Computed values

MgCdZnSe3 (P6_3mc) by PBEsol → elastic stiffness constant C13 36.64 GPa, elastic stiffness constant C33 92.39 GPa, elastic stiffness constant C44 14.47 GPa, Poisson's ratio ν_H in the Hill approximation 0.353, polycrystalline longitudinal sound velocity 4.002 km s⁻¹, transverse elastic wave velocity in the polycrystal 1.910 km s⁻¹